Calculated properties

DFT (PBEsol) predicts that a manganese atom occupying a copper lattice site (MnCu) in Pd5Cu2Sb (space group Fmmm) (site fraction 1/8) has a substitution energy E_sub of 0.07 eV.
r2SCAN+D3(BJ)-ATM gives a selenium atom occupying an antimony lattice site (SeSb) (site 3 of 5) in In2Ga4AsSb5 (space group P3m1) (site fraction 1/15) (remark: doubtful) a substitution energy E_sub of -0.60 eV.
DFT (PBEsol) gives Mg substituting for Mn in MnCoPd3Ni3 (space group P4mm) (1 in 4) a substitution energy E_sub of -0.56 eV.
DFT (r2SCAN) gives a copper atom occupying a nickel lattice site (CuNi) in rutile nickel difluoride (space group P42/mnm) (site fraction 1/8) a substitution energy E_sub of 1.43 eV.
DFT-LDA predicts that Nb substituting for Ge (site 2 of 2) in Ge3N4 (space group P31c) (1 in 12) (remark: doubtful: it includes the strain energy of another functional's geometry) has a substitution energy E_sub of 0.22 eV.
PET-OMAD-S (machine-learned potential) gives an indium atom occupying a germanium lattice site (InGe) (8-fold site) in Sr5Ge3 (space group I4/mcm) (site fraction 1/12) a substitution energy E_sub of 0.52 eV.
rMS-RPBEl predicts that a tin atom occupying an aluminum lattice site (SnAl) in L21 TiMn2Al (site fraction 1/8) (remark: doubtful: it includes the strain energy of another functional's geometry) has a substitution energy E_sub of 0.63 eV.
BEEF-vdW predicts that an yttrium atom occupying a tin lattice site (YSn) in ζ′-Au5Sn (site fraction 1/4) (remark: doubtful: it includes the strain energy of another functional's geometry) has a substitution energy E_sub of -2.26 eV.